Simulation summary

crystal, symmetry, case, theory, remark, result, measured
fluorite CdF2, -, -, PBEsol, -, electron effective mass 0.37 mₑ, electron mass = 0.4 m_e
Li8TeO3, Pm-3m, -, LDA, doubtful: it includes the strain energy of another functional's geometry, energy relative to the composition-weighted average of Li2O and Li2Te in their Fm-3m forms 301.2 meV per atom, -
D022 NbAl3, -, -1% [110] uniaxial strain, PET-MAD-S 1.6 (machine-learned potential), -, E_strain 1.374 meV per atom; axial stress under uniaxial loading (tensile positive) -2.896 GPa, -
niobium titanium carbide (Nb2TiC3), P-3m1, -, PBEsol, -, ab-plane ρ × λ 9.191 10⁻¹⁶ Ω m²; out-of-plane (c-axis) ρλ product 8.709 10⁻¹⁶ Ω m²; ν (Hill average) 0.213; longitudinal sound speed in the polycrystalline material 9.150 km/s; transverse elastic wave velocity in the polycrystal 5.522 km/s; Debye temperature from elastic constants 826.0 K, -
AgAlTe2, I-42d, -, PET-OMAD-S (machine-learned potential), -, G_H 16.31 GPa; VRH Young's modulus 43.89 GPa; elastic stiffness c11 62.76 GPa; elastic stiffness c12 40.91 GPa; elastic stiffness c13 40.55 GPa; elastic stiffness c33 58.17 GPa, -
magnesium zinc selenide (MgZnSe2), R-3m, shear strain of +1.12% between the [11-20] and [0001] directions, PBEsol, without LO-TO splitting, highest Γ-point phonon frequency 270 cm-1, -
Co2HfSi2, I4/mmm, -, r2SCAN, -, electronic DOS in a window of about ±0.2 eV centered on the Fermi energy 0.428 states/eV per atom, -
rhombohedral LaAlO3, R-3c, external pressure of 6 GPa, LDA, -, calculated band-gap energy 3.75 eV, "LaAlO3 (perovskite, R-3c) at ambient pressure: band gap = 5.6 eV"
NaSbF6, Fm-3m, external pressure of 2.5 GPa, PBE0@PBE, -, calculated band-gap energy 8.64 eV, -
titanium indium germanide (Ti2InGe), P63/mmc, -, PBEsol, -, ρ(300 K) 46.8 micro-ohm cm, -
NaLi2As, Fm-3m, -, PET-OMat-S (machine-learned potential), without LO-TO splitting, highest Γ-point phonon frequency 318 cm-1, -
SrAl4 intermetallic, I4/mmm, -, MACE-MPA-0 (machine-learned potential), -, enthalpy of formation -0.23 eV atom⁻¹, -